DFT results

- monoclinic aluminum orthotantalate (AlTaO₄) in C2/m, monoclinic: r²SCAN+rVV10 (remark: doubtful: it includes the strain energy of another functional's geometry) energy of formation -3.28 eV/atom